According to LDA, rhombohedral SrCaO2 in R-3m (ε_[0001] = +2.4%, uniaxial) (remark: doubtful: the differences between the cells may be largely numerical noise or rounding) has an electron effective mass of 0.53 mₑ.